First-principles data

compound & symmetry & system & functional & remark & result & observed \\
\hline
Nb$_3$Mn$_8$Zn & P3m1 & - & PET-OMat-S (machine-learned potential) & without LO-TO splitting & highest optical phonon frequency at Γ 334 cm⁻¹ & - \\
IrCoGa$_2$ & P4/mmm & - & GGA-PBEsol & - & near-Fermi-level density of states (DOS, window half-width ≈ 0.2 eV) 0.417 states/eV per atom; Fermi velocity averaged over the Fermi surface 3.653 10⁵ m/s; spin polarization P close to the Fermi level 5.94 %; largest atomic spin magnetic moment 0.270 Bohr magnetons & - \\
Al$_6$Se$_5$S & P3m1 & pressurized to 0.5 GPa & r²SCAN+D3(BJ) & - & electron effective mass 0.46 m_e & - \\
PbCdF4 & P4/mmm & at 10 GPa & r²SCAN & - & hole effective mass (harmonic mean over directions) 2.170 m_e & - \\
Ir$_8$Li$_3$ZnGe$_4$ & I4/mmm & - & r²SCAN+SOC & - & near-Fermi-level density of states (DOS, window half-width ≈ 0.4 eV) 0.228 states/eV per atom & - \\
MgBeHg$_4$S$_6$ & Cm & - & HSE & - & electron effective mass 0.17 m_e & - \\
monoclinic RbRuSe2 & C2/c & at 1.5 GPa & HLE17 & - & theoretical band-gap energy 0.00 eV & - \\
SrLi$_4$Ge$_3$ & P4/mmm & - & GGA-PBEsol & - & formation energy from the elements -0.31 eV atom⁻¹ & - \\
PbTaNbO$_6$ & P-1 & ordered, space group P-1, 67% unlike pairs & HSE & - & formation energy from the elements -2.55 eV atom⁻¹ & - \\
VSe & P6$_3$/mmc & +2.4% (10-10) biaxial strain & v2-sregTM & not the ground state & theoretical band-gap energy 0.00 eV & - \\
Cs$_5$AuAsP & R-3m & ordered, space group R-3m, 100% unlike pairs & GGA-PBEsol & - & hole effective mass (harmonic mean over directions) 0.620 m_e; relative energy vs. R3m ordering -0.019 meV/atom & - \\
pyrite-type GeN$_2$ & - & +1% (001) biaxial strain & G0W0+BSE & - & binding energy of the lowest zero-momentum exciton 0.278 eV; 589 nm refractive index with excitonic contributions included 2.654 & - \\
VF$_4$ & P2$_1$/c & without spin polarization & r²SCAN+D3(BJ) & - & crystallographic density D$_x$ 3.624 g cm⁻³; average nearest-neighbor distance 1.806 Å & VF4 (P21/c): density = 3.15 g/cm³ (293 K, pyknometry) \\
Pb$_4$GeSTe$_4$ & I4mm & - & GGA-PBEsol & - & theoretical E$_g$^dir 0.323 eV & - \\
Ta$_2$Nb$_5$ & I4/mmm & - & PET-MAD-S 1.6 (machine-learned potential) & - & c$_{44}$ 8.85 GPa; ν$_H$ 0.438; polycrystalline longitudinal elastic wave velocity v$_l$ 3.512 km s⁻¹; v$_t$ (polycrystal) 1.165 km s⁻¹; θ$_D$ from the mean sound velocity 150.0 K & - \\
HfTaW$_2$O$_8$ & C2/m & lattice fixed to that of HfTaTi$_2$O$_8$ & GGA-PBEsol & - & theoretical band-gap energy 0.00 eV & - \\